DFT results

compound  system  functional  atomic volume [Å³/atom]
antiperovskite MgCNi3  -3.6% (001) biaxial strain  PET-OMat-S (machine-learned potential)  11